Q: What does ωB97M-V//r²SCAN+rVV10 give for the reaction Mg* + Al(CH3)3(g) → [1 Al in Mg's place, with 1 CH3 adsorbed]* + Mg(CH3)2(g) at a top Mg atom (originally bonded to 5 O) on bare MgO(100) (1.41 nm² cell) (remark: not checked against measurements)?
A: The reaction energy of the conversion is 1.02 eV.

Task: estimate the RPBE//r²SCAN+rVV10 result for the reaction La* + B(CH3)3(g) → [1 B in La's place]* + La(CH3)3(g) at a top La atom (originally bonded to 6 O) on hexagonal La₂O₃(0001) with no adsorbed species (1.20 nm² cell) (remark: not checked against measurements).
Answer: reaction energy of the conversion 4.61 eV